Simulation summary

strained cells' levels (r2SCAN, without spin-orbit coupling) gives tetragonal AgHg₂AlTe₄ (I-42m, tetragonal) a deformation potential E_def of the valence band of 2.4 eV.